PbZrO$_{3}$ in Pbam, niobium replacing lead, Wyckoff position 4h, coordinated by 8 O at 2.73 Å on average by r2SCAN with HSE06 band edges (remark: less sure for a partly filled d or f shell; the host's gap is unsure) -> transition level above valence band (+3/+1) 2.85 eV, transition level below conduction band (+3/+1) 1.01 eV
WO$_{3}$ in P2$_{1}$/c, scandium replacing tungsten by HSE06 hybrid DFT (remark: less sure for a partly filled d or f shell; a charge may not be stable; the host's gap is unsure) -> transition level above valence band (+3/+2) 0.26 eV, transition level below conduction band (+3/+2) 2.90 eV, transition level above valence band (+2/+1) 1.02 eV, transition level below conduction band (+2/+1) 2.15 eV, transition level above valence band (+1/0) 1.10 eV, transition level below conduction band (+1/0) 2.06 eV